Task: estimate the HSE06 on r2SCAN+rVV10 geometries result for HfO$_2$, tetragonal, S.G. P42/nmc (variable-cell relaxation to zero stress).
Answer: computed E$_{gap}$ 6.36 eV

Task: estimate the r2SCAN-D4//ωB97X-D3(BJ) result for the SeO(OH)⁺ + O + 2e⁻ channel in electron ionization of gaseous SeO$_2$(OH) (remark: not checked against measurements).
Answer: thermodynamic threshold (T = 0 K) 11.84 eV

Task: estimate the ωB97M-V//ωB97X-D3(BJ) result for removal of one neutral bromine atom from ZrOBr⁺ in vacuum to leave ZrO⁺ (remark: not checked against measurements).
Answer: dissociation energy at 0 K 3.66 eV

Q: What does LAK on r2SCAN geometries give for an In atom (neighbours O at 2.09, 2.10, 2.16, 2.17, 2.37 and 2.41 Å; nearest metal Ga at 3.14 Å; 2.84 Å from the defect) at interstitial H (charge +1; as a hydroxyl; nearest metals Ga at 2.7 Å, In at 2.8 Å, In at 2.8 Å, In at 2.8 Å and Zn at 2.9 Å) in amorphous 3:1:2 indium-gallium-zinc oxide (remark: such values missed their lab check, which had only other elements; a learned potential made the glass; includes a lasting rearrangement of the glass)?
A: The ¹¹⁵In C_Q is 325 MHz and the quadrupole asymmetry parameter η is 0.19.

Q: What does ωB97M-V/SMD//B3LYP-D4 give for the intermediate in the aqueous cleavage of the Si-Si bond of Si(OH)3-SiH3 (a cluster model of silicon) by HF with H3O⁺ (3 further explicit waters, etchant at 1 mol/L, its parts already together, associative path; at this point: adduct)?
A: The Si(central)–Si(leaving) Wiberg index is 0.89, the IAO charge on the central Si atom is 1.56 e, the net atomic charge of the leaving Si from IAO population analysis is 0.28 e and the WBI of the newly formed Si–F bond is 0.45.

Task: estimate the RPBE result for a substitutional germanium impurity in α-Ti (P6$_3$/mmc, #194) (remark: the same calculation in PBEsol missed its lab check).
Answer: minimum principal component of the elastic dipole tensor (positive = expansive) -3.4 eV, P$_2$, elastic dipole tensor eigenvalue with P$_1$ ≤ P$_2$ ≤ P$_3$ (positive for expansion) -3.4 eV and largest eigenvalue of the defect force-dipole tensor (positive when the defect expands the lattice) -2.7 eV

Task: estimate the optB88-vdW//rev-vdW-DF2 result for HMe-amd adsorbed on Si-terminated NiSi2(111) (HMe-amd: N,N'-dimethylacetamidine) (remark: the same calculation in rev-vdW-DF2 missed its lab check).
Answer: adsorption energy (negative values indicate binding) -1.49 eV and reaction energy to form it from the gases CH$_4$, NH$_3$ and H$_2$ 3.00 eV

Task: estimate the ωB97X-D3(BJ) result for the gas-phase formation of Nb(SiHCl$_2$)F$_4$ and HF from NbF$_5$ and SiH$_2$Cl$_2$ by silylation.
Answer: length of the newly formed Nb–Si bond in the first product 2.59 Å, BO_Mayer(Nb–Si) of the new bond in product 1 0.93, Hirshfeld charge of Nb in the first product 0.94 e, H–F internuclear separation for the new bond in the second-listed product 0.93 Å and H–F Mayer bond order in the second product (new bond) 0.97

Q: What does r2SCAN+rVV10 give for AlMe2Cl adsorbed on bare Si(111), with adatoms and rest atoms (2×2) (coverage 0.65 per nm², intact) (remark: this method missed its lab check; partly dissociated, with a bond stretched by over 18%; counts from the monomer, though the vapour can be largely dimers; at best metastable, as a reacted form is lower in r2SCAN+rVV10)?
A: The E$_{ads}$ (negative for stable adsorption) is -1.53 eV.

Q: What does r2SCAN-D4//ωB97X-D3(BJ) give for the reaction WF(NH$_2$)(g) → WF(g) + NH$_2$(g) (remark: not checked against measurements; a ground state's spin is unsure)?
A: The bond dissociation energy at 0 K is 4.01 eV.

Q: What does PBE0-D3(BJ)//ωB97X-D3(BJ) give for the gas-phase dissociative ionization e⁻ + MoO2Cl(NEt2) → MoO2(NEt2)⁺ + Cl + 2 e⁻ (remark: not checked against measurements)?
A: The thermodynamic threshold (T = 0 K) is 12.14 eV.

Q: What does harmonic transition-state theory on rev-vdW-DF2 give for COH* → CO* + H* on the Al-terminated Al$_3$Ta(110) surface (remark: this method missed its lab check on barriers; a lower minimum than the products' lies just after the saddle)?
A: The log₁₀(k_−1/s⁻¹), reverse step, per site with θ = 1 for each reacting adsorbate, T = 300 °C is 1.5.

Q: What does rev-vdW-DF2 give for the reaction Ir(EtCp)(cod)* → Ir(cyclo[C(CHCH3)CHCHCHCH])(cod)* + H* on Ir(111) precovered with 5.6 NH per nm² (1.61 nm² cell, cod: 1,5-cyclooctadiene) (remark: this method missed its lab check on clean surfaces' barriers; the layer has a lower arrangement that the search missed; the layer rearranges into a lower form than its reference; the search may have missed a lower arrangement of the layer)?
A: The E$_{TS}$ − E$_{IS}$, with the adsorbed reactant as initial state is 1.52 eV and the E$_{TS}$ − E(gas-phase reactant) is 0.39 eV.

Q: What does ωB97M-V//ωB97X-D3(BJ) give for the gas-phase dissociative ionization e⁻ + TeCl2 → TeCl⁺ + Cl + 2 e⁻ (remark: not checked against measurements)?
A: The thermodynamic threshold (T = 0 K) is 11.40 eV.

Task: estimate the LDA on r2SCAN+rVV10 geometries result for a ferroelectric o-phase (Pca21) Hf$_{0.5}$Zr$_{0.5}$O$_2$ (001) layer between two grounded Mo (110) contacts (8 cation planes thick, ordered alloy, bcc Mo strained to fit the film, abrupt single-domain model, polarization counted from cubic fluorite, with 1/6 O removed for each outermost cation at its top interface) (remark: not checked against measurements).
Answer: Δ[(φ$_n$,top + φ$_n$,bottom)/2] between polarization states (up − down) 0.02 eV and energy of the up-polarized state relative to the down-polarized state -0.05 J m-2

Q: What does scalar-relativistic Hartree-Fock give for an isolated pair of neutral Na and Cd atoms (lowest electronic state found, head-on collision, by centre-of-mass energy) (remark: not checked against measurements)?
A: The r$_{min}$(E = 1000 eV) is 0.506 Å and the r$_{min}$(E = 3000 eV) is 0.3357 Å.

Task: estimate the PBEsol on r2SCAN+rVV10 geometries result for a Ruddlesden-Popper Sr$_2$TiO$_4$ supercell (4 f.u.) containing 1 La on the Sr sublattice and 1 Al on the Ti sublattice (lowest arrangement found, stress-free, space group Pmm2, the ideal Ruddlesden-Popper cell's axes a ≤ b) (remark: not checked against measurements).
Answer: average BEC of Sr along a 2.39 e, mean Sr BEC along b 2.39 e, Born effective charge along c averaged over all Sr ions 2.68 e, average BEC of La along a 3.97 e, mean La BEC along b 3.97 e and Born effective charge along c averaged over all La ions 4.48 e

Task: estimate the HSE06 on r2SCAN geometries result for a single Li atom inserted into an amorphous SiCN:H network with 39 at.% H (in the 0 charge state, mean over the most stable site of each cell) (remark: not checked against measurements; the glass is a bond-switching model; charge or spin leaves the guest in some cells; the glass settled further in some cells).
Answer: E$_{sol}$ (ref. free Li atom) -1.18 eV

Task: estimate the DD-RSH-CAM + a hydrogenic model with r2SCAN's band mass result for copper replacing germanium in ordered GeSe$_{0.75}$S$_{0.25}$ (P$\bar{1}$, #2) (ordered alloy, 2i site coordinated by 1 S and 2 Se, mean distance 2.53 Å) (remark: less sure for a partly filled d or f shell; this method missed its lab check).
Answer: acceptor level (0/-) above E$_v$ 0.04 eV and acceptor level (0/-) below E$_c$ 1.37 eV

Task: estimate the rev-vdW-DF2//r2SCAN+rVV10 result for the reaction La* + F* + iPrOH(g) → La(OiPr)* + HF(g) at a top La atom (originally bonded to 9 F) on LaF$_3$(0001) (periodic surface cell, 1.33 nm² in area) (remark: not checked against measurements).
Answer: ΔE$_{uptake}$ of the ligand 0.36 eV

Q: What does LC-ωPBE-D3(BJ)/SMD//B3LYP-D4 give for the aqueous oxidation of the Si-C bond of Si(OH)3-CH3 (a cluster model of a low-k organosilicate) by peracetic acid (3 extra explicit H2O, [etchant] = 1 M, multistep oxidation pathway) (remark: this method missed its lab check; the change with temperature is unreliable)?
A: The log₁₀(k$_{TST}$/s⁻¹) per bond (80 °C, [etchant] = 1 M) is -15.6.

Task: estimate the transition-state theory on r2SCAN+rVV10 result for the reaction Ga(CH3)3(g) + H* → Ga(CH3)2* + CH4(g) (exchange with a surface group; the molecule's C atom bonds to the surface group's H atom, and the rest of the molecule stays on the surface) at a surface P atom on H-covered In0.5Ga0.5P(001)-2×2 (one H on each dimer, 1.28 nm² cell) (remark: not checked against measurements; one random arrangement of the alloy).
Answer: log₁₀ of the rate of crossing the barrier from the gas, per free site, in s⁻¹, at p = 1 Torr and T = 400 °C 0.1, log₁₀ of the rate of crossing the barrier from the gas, per free site, in s⁻¹, at p = 1 Torr and T = 550 °C 0.2, log₁₀ of the rate of crossing the barrier from the gas, per free site, in s⁻¹, at p = 1 Torr and T = 700 °C 0.3, log10[k(400 °C)/s⁻¹], starting from the adsorbed state 5.8, log10[k(550 °C)/s⁻¹], starting from the adsorbed state 7.1 and log10[k(700 °C)/s⁻¹], starting from the adsorbed state 8.0

Q: What does TASK give for a V_O–H complex near the Si(001)/Si$_4$O$_5$N$_2$ interface (0.3 Å deep in a-Si$_4$O$_5$N$_2$, measured from interface 1) (remark: one site in one model; shallow levels aren't counted; its depth differs with its charge)?
A: The most stable defect charge state with the Fermi energy at the top of the silicon valence band is 1 e and the stable charge q with the Fermi energy at the bottom of the Si conduction band is -1 e.

Task: estimate the RPBE//rev-vdW-DF2 result for surface decomposition of AlCl₃I* to AlCl₃* + I* on the Al termination of θ-CuAl₂(001) (remark: this method puts whole depositions too far uphill).
Answer: ΔE$_r$ (each adsorbed species calculated separately) -0.28 eV

Q: What does rev-vdW-DF2 give for the band of the Si-O stretch of OH bonded to Si (mixed with the bend of OH bonded to Si; motion of the slab's own bonds; 4 modes per cell) at the reacting site before the step O-H* + Hf(MeCp)2Me(OMe) → O-Hf(MeCp)2(OMe)* + CH4 on alpha-cristobalite SiO$_2$ (101) surface carrying 4.9 × 10¹⁴ single silanols/cm² (computational cell 1.6 nm² in area) (remark: such values missed their lab check in r2SCAN+rVV10)?
A: The harmonic freq. (intensity-weighted avg.) is 893 1/cm.

Q: What does r2SCAN give for LiTaO3 (R3c) (LiNbO3-type structure, in uniaxial strain normal to (10-10), lateral lattice held)?
A: The energy relative to the unstrained structure at 9% tensile strain is 48.1 meV per atom, the energy relative to the unstrained structure at 9.4% tensile strain is 51.4 meV per atom, the energy relative to the unstrained structure at 9.8% tensile strain is 54.6 meV per atom, the energy relative to the unstrained structure at 10.5% tensile strain is 60.9 meV per atom and the energy relative to the unstrained structure at 12% tensile strain is 73.1 meV per atom.

Task: estimate the PBEsol result for perovskite SrTiO3 with 1 Al for Ti and 1 interstitial H in 8 formula units (lowest arrangement found, stress-free, space group P1, pseudocubic axes a ≤ b ≤ c) (remark: not checked against measurements).
Answer: lattice parameter a 3.863 Å, lattice parameter b 3.899 Å, c-axis length 3.902 Å, volume per formula unit 58.78 Å3, mean angle subtended at a shared anion by adjacent octahedral cations 171.0 ° and largest absolute difference between a cell angle and 90° 0.2 °

Task: estimate the r2SCAN+rVV10 result for zinc blende GaN with Zn on 8.33% of the cation sites and O on 8.33% of the anion sites (stress-free, one quasi-random Ga44Zn4N44O4 cell).
Answer: cell volume normalised by the number of cation sites 22.71 Å3

Task: estimate the ωB97M-V/SMD//B3LYP-D4 result for the aqueous cleavage of the Si-O bond of SiH3-OH by HF (3 further explicit waters, etchant at 1 mol/L, associative path) (remark: this method missed its lab check; no saddle was found, so a constrained structure stands in for it).
Answer: Gibbs energy ΔG of the Si–O bond-breaking transition state TS3 at 25 °C referenced to infinitely separated reactants 10.9 kJ mol⁻¹

Q: What does r2SCAN give for a Zn atom (bonded to 4 O at 1.86 to 2.15 Å) in amorphous 1:3:2 indium-gallium-zinc oxide (quenched sample no. 1, free of defects) (remark: such values missed their lab check; a learned potential made the glass; the sign means little, as η is near 1)?
A: The C_Q (e²qQ/h) of ⁶⁷Zn is 24.6 MHz and the quadrupole asymmetry parameter η is 0.99.

Task: estimate the LAK on r2SCAN geometries result for an O atom (bonded to 2 In and 1 Ga; 2.39 Å from the defect) at interstitial H (charge -1; as H on metal; nearest metals Ga at 1.6 Å, Ga at 2.0 Å, In at 2.6 Å, Zn at 3.5 Å and Zn at 3.5 Å) in amorphous InGaZnO$_4$ quenched at 270 K/ps (remark: such values missed their lab check; a learned potential made the glass; usually not the lowest form at this charge).
Answer: C_Q(¹⁷O) 5.36 MHz

Task: estimate the ωB97M-V/SMD//B3LYP-D4 result for aqueous Si-O scission with HF as the etching species (SiF$_3$-OSi(OSiH$_3$)$_3$ cluster for SiO$_2$) (with 3 extra explicit water molecules and 1 M etchant, via an associative route) (remark: this method missed its lab check).
Answer: largest free energy barrier at 25 °C measured from the reactants or any preceding minimum 31.9 kJ mol⁻¹ and log₁₀(k$_{TST}$/s⁻¹) per bond (25 °C, [etchant] = 1 M) 7.2